First-principles data

Calculations on SiSb4Se7 (space group P-3m1, no. 164) (on the lattice of SiBi4Se7) with rVV10 yield an isotropic shear modulus μ (Hill approximation) of 19.34 GPa, a Hill-averaged Young's modulus of 46.93 GPa, an elastic tensor component C11 of 74.05 GPa, an elastic tensor component C12 of 17.12 GPa, an elastic tensor component C13 of 14.57 GPa and an elastic tensor component C33 of 29.30 GPa. Calculations on Sr4MgO5 (space group I4/m, no. 87) with rigid-ion Morse (force field) yield an isotropic shear modulus μ (Hill approximation) of 46.20 GPa, a Hill-averaged Young's modulus of 116.8 GPa, an elastic tensor component C11 of 162.5 GPa, an elastic tensor component C12 of 51.60 GPa, an elastic tensor component C13 of 34.52 GPa and an elastic tensor component C33 of 174.6 GPa. With EAM (force field), we obtain for Fe2Pt2PdNi (space group P4mm, no. 99) an isotropic shear modulus μ (Hill approximation) of 54.81 GPa, a Hill-averaged Young's modulus of 150.1 GPa, an elastic tensor component C11 of 288.6 GPa, an elastic tensor component C12 of 125.5 GPa, an elastic tensor component C13 of 174.0 GPa and an elastic tensor component C33 of 202.6 GPa. With MACE-MPA-0 (machine-learned potential), we obtain for Sc3PtGa5 (space group P-62m, no. 189) an isotropic shear modulus μ (Hill approximation) of 50.63 GPa, a Hill-averaged Young's modulus of 129.2 GPa, an elastic tensor component C11 of 150.8 GPa, an elastic tensor component C12 of 57.38 GPa, an elastic tensor component C13 of 75.54 GPa and an elastic tensor component C33 of 147.3 GPa. With MACE-MPA-0 (machine-learned potential), we obtain for Ti2GaN (space group R-3m, no. 166) an isotropic shear modulus μ (Hill approximation) of 80.53 GPa, a Hill-averaged Young's modulus of 204.0 GPa, an elastic tensor component C11 of 277.8 GPa, an elastic tensor component C12 of 81.45 GPa, an elastic tensor component C13 of 82.78 GPa and an elastic tensor component C33 of 261.0 GPa. With PET-OMAD-S (machine-learned potential), we obtain for Ta4Al3 (space group I4/mmm, no. 139) an isotropic shear modulus μ (Hill approximation) of 40.90 GPa, a Hill-averaged Young's modulus of 112.4 GPa, an elastic tensor component C11 of 173.1 GPa, an elastic tensor component C12 of 160.7 GPa, an elastic tensor component C13 of 104.2 GPa and an elastic tensor component C33 of 257.5 GPa. Calculations on Mg3AuIn2 (space group P4/mmm, no. 123) with MACE-MPA-0 (machine-learned potential) yield an isotropic shear modulus μ (Hill approximation) of 14.28 GPa, a Hill-averaged Young's modulus of 38.61 GPa, an elastic tensor component C11 of 60.67 GPa, an elastic tensor component C12 of 32.90 GPa, an elastic tensor component C13 of 38.24 GPa and an elastic tensor component C33 of 50.80 GPa. With PET-OMat-S (machine-learned potential), we obtain for CaLaPd2Si4 (space group Amm2, no. 38) an isotropic shear modulus μ (Hill approximation) of 38.27 GPa, a Hill-averaged Young's modulus of 101.0 GPa, a Poisson's ratio νH in the Hill approximation of 0.320, a longitudinal sound velocity vl (polycrystalline) of 5.179 km s⁻¹, a transverse acoustic velocity vT in polycrystalline form of 2.665 km s⁻¹ and a Debye temperature derived from elastic moduli of 330.5 K. With PET-OMAD-S (machine-learned potential), we obtain for Cd3Hg4STe6 (space group R3m, no. 160) an isotropic shear modulus μ (Hill approximation) of 12.37 GPa, a Hill-averaged Young's modulus of 33.78 GPa, an elastic tensor component C11 of 63.01 GPa, an elastic tensor component C12 of 33.92 GPa, an elastic tensor component C13 of 28.69 GPa and an elastic tensor component C33 of 69.52 GPa. Calculations on AgBi2Sb (space group Pmmm, no. 47) with MACE-MPA-0 (machine-learned potential) yield an isotropic shear modulus μ (Hill approximation) of 13.92 GPa, a Hill-averaged Young's modulus of 38.44 GPa and a Poisson's ratio νH in the Hill approximation of 0.381. With PET-OMAD-S (machine-learned potential), we obtain for Sc5In4Tl (space group P4/mmm, no. 123) an isotropic shear modulus μ (Hill approximation) of 35.89 GPa, a Hill-averaged Young's modulus of 91.80 GPa, an elastic tensor component C11 of 107.1 GPa, an elastic tensor component C12 of 38.27 GPa, an elastic tensor component C13 of 59.47 GPa and an elastic tensor component C33 of 94.88 GPa. Calculations on Cd2ScBiO6 (space group R3, no. 146) with SevenNet-0 (machine-learned potential) yield an isotropic shear modulus μ (Hill approximation) of 52.37 GPa, a Hill-averaged Young's modulus of 138.8 GPa, an elastic tensor component C11 of 225.9 GPa, an elastic tensor component C12 of 121.1 GPa, an elastic tensor component C13 of 92.29 GPa and an elastic tensor component C33 of 157.6 GPa. Calculations on CdY (space group Pm-3m, no. 221) (on the lattice of ZnY) with PET-MAD-S 1.6 (machine-learned potential) yield an isotropic shear modulus μ (Hill approximation) of 35.69 GPa, a Hill-averaged Young's modulus of 94.48 GPa, an elastic tensor component C11 of 109.4 GPa, an elastic tensor component C12 of 79.23 GPa, an elastic tensor component C44 of 62.70 GPa and a Poisson's ratio νH in the Hill approximation of 0.324. With PET-OMat-S (machine-learned potential), we obtain for Nb4Co3Ni3Cu2 (space group Pm, no. 6) an isotropic shear modulus μ (Hill approximation) of 74.37 GPa, a Hill-averaged Young's modulus of 196.9 GPa, a Poisson's ratio νH in the Hill approximation of 0.324, a longitudinal sound velocity vl (polycrystalline) of 5.636 km s⁻¹, a transverse acoustic velocity vT in polycrystalline form of 2.875 km s⁻¹ and a Debye temperature derived from elastic moduli of 406.9 K. With rVV10, we obtain for GeBi2Sb2Te7 (space group P-3m1, no. 164) an isotropic shear modulus μ (Hill approximation) of 22.35 GPa, a Hill-averaged Young's modulus of 55.59 GPa, an elastic tensor component C11 of 72.98 GPa, an elastic tensor component C12 of 18.16 GPa and an elastic tensor component C13 of 25.03 GPa. With PET-OMat-S (machine-learned potential), we obtain for FeCuNi3 (space group Imm2, no. 44) an isotropic shear modulus μ (Hill approximation) of 78.24 GPa, a Hill-averaged Young's modulus of 204.2 GPa, a Poisson's ratio νH in the Hill approximation of 0.305, a longitudinal sound velocity vl (polycrystalline) of 5.620 km s⁻¹, a transverse acoustic velocity vT in polycrystalline form of 2.978 km s⁻¹ and a Debye temperature derived from elastic moduli of 443.9 K.